Simulation summary

Li₂CrF₆ (space group P4₂/mnm, #136), palladium replacing lithium, site fraction 1/8 / PBEsol / M_tot per cell: 11 μ_B / largest atomic spin magnetic moment: 2.005 μ_B
Pb2CdSe2Te (space group P-3m1), (10-10) surface, 11.1 Å film / WC / electron affinity: 4.22 eV
Pd₆AuZn₂(010) surface (space group Fmmm, #69), slab thickness = 10.9 Å / HSEsol (remark: doubtful: it includes the strain energy of another functional's geometry) / surface energy γ: 1.69 J m⁻²
Na₂PdH₄ (space group I4/mmm, #139), neutral sodium vacancy, 28-atom supercell / MS1 / M_tot per cell: 1 μ_B / largest atomic spin magnetic moment: 0.210 μ_B
CsGdS2 (space group P63/mmc), neutral Gd vacancy, 32-atom cell / B3PW91 (remark: doubtful: the run may have ended in a false, metastable or unconverged electronic or spin state) / M_tot per cell: 46 μ_B
HfNbSn2S8, neutral Hf-on-Sn antisite (site 1 of 2) in a sheet, 36-atom cell, from the pure elements / PET-OMat-S (machine-learned potential) / defect formation energy: -3.41 eV
Co₂Ni₃Al₂(100) surface (space group C2/m, #12), slab thickness = 3.7 Å / AM05 / average DOS within approximately ±0.2 eV of the Fermi level: 1.528 states/eV per atom / spin polarization ratio near the Fermi energy: -66.70 % / largest atomic spin magnetic moment: 1.490 μ_B
WRu₃Al₂, (110) thin film, ≈8-Å-thick layer, film plane {110} in the underlying cubic frame, outermost Al exchanged for Ni / HISS / calculated band gap: 0.00 eV
Ta₂V₃Sn (space group P6₃/mmc, #194), neutral tantalum-on-tin antisite defect, 36-atom supercell / r2SCAN / average outward movement of the atoms coordinating the defect site: -0.051 Å / largest displacement magnitude among host-lattice atoms: 0.053 Å
W4Se3Te5 (space group P3m1), As substituting for Te (site 3 of 5), 1 in 15 / HSE06 (remark: doubtful: it includes the strain energy of another functional's geometry) / substitution energy E_sub: 0.67 eV
Ru₃Ir₂Ni(11-20) surface (space group P3m1, #156), slab thickness = 8.1 Å / SOGGA / E_vac − EF: 4.65 eV
YNbO4 (space group P2/c), (010) surface, 10.8 Å film / HSE06 / ionisation energy: 8.12 eV